Calculated properties

Q: What does TM give for the (110) surface of HfPd2Au in P4/mmm (7.3 Å film)?
A: The workfunction is 4.62 eV.

Task: estimate the DFT (LDA) result for the Ag₂SiSe₃(100) surface in Cmc2₁, orthorhombic (12.0-Å-thick slab) (remark: doubtful: it includes the strain energy of another functional's geometry).
Answer: surface formation energy 0.19 J/m2

Q: What does DFT-r2SCAN give for the AlCo₂Mn(110) surface in Fm3̄m, cubic (4.0-Å-thick slab)?
A: The D(E) averaged from about 0.2 eV below to about 0.2 eV above E_F is 0.498 states/eV per atom, the spin polarisation near the Fermi level is -4.09 % and the highest spin moment of any atom is 3.542 μB.

Q: What does DFT-PBEsol give for the RhIr₂Fe(110) surface in Pmm2, orthorhombic (4.3-Å-thick slab) (remark: not the ground state)?
A: The average nearest-neighbor distance is 2.557 Å, the slab thickness between the outermost nuclei is 2.151 Å and the minimum nearest-neighbour distance is 2.547 Å.

Task: estimate the r2SCAN+D3(BJ) result for a neutral Scᵢ center in Ga₉TiSc₂ in P4/mmm, tetragonal (24-atom simulation cell, with respect to the elemental phases).
Answer: formation energy 2.89 eV

Q: What does MACE-MPA-0 (machine-learned potential) give for Ga₃In₄N₇ in I4̄m2, tetragonal?
A: The formation enthalpy is -0.16 eV per atom.

Q: What does DFT-r2SCAN give for the (100) surface of Cs2BaI4 in C2/m (13.4 Å film)?
A: The E_vac − E_CBM is 1.55 eV.

Q: What does DFT-r2SCAN give for a neutral Ag vacancy (site 3 of 3) in YAg9Bi2 in P-1 (36-atom cell)?
A: The D(E) averaged from about 0.4 eV below to about 0.4 eV above E_F is 0.397 states/eV per atom.

Task: estimate the HSEsol+SOC result for a 2D sheet of Sn₃TiS₃Se₅ in Pm, monoclinic (1L nanosheet).
Answer: calculated E_g 0.68 eV

Task: estimate the BEEF-vdW result for an Al_Zn center in ZnPd₇Sb₂As₂ in C2/m, monoclinic (1-in-4 replacement) (remark: doubtful: it includes the strain energy of another functional's geometry).
Answer: substitutional energy -1.20 eV

Task: estimate the DFT-r2SCAN result for the GaPdSc(001) surface in Pnma, orthorhombic (7.5-Å-thick slab).
Answer: workfunction 4.37 eV

Q: What does DFT-r2SCAN give for a Zn_In center in Sn₂InBr₅ in Fmmm, orthorhombic (1-in-4 replacement) (remark: doubtful: the cell's symmetry or starting geometry may have kept it from a lower structure)?
A: The substitutional energy is 2.05 eV.

Task: estimate the DFT-r2SCAN result for Sn₂GaTi₆ in P31m, trigonal.
Answer: D(E) averaged from about 0.4 eV below to about 0.4 eV above E_F 0.858 states/eV per atom

Q: What does DFT-HSE06 give for the PbPdF₆(112̄0) surface in R3̄m, rhombohedral (11.0-Å-thick slab)?
A: The surface formation energy is 0.13 J/m2.

Q: What does r2SCAN+rVV10 give for the (010) surface of PbCdSn2Te4 in C2/m (8.8 Å film)?
A: The surface formation energy is 0.36 J/m2.

Task: estimate the DFT-PBEsol result for Ru2IrCo in P-6m2.
Answer: formation enthalpy 0.07 eV per atom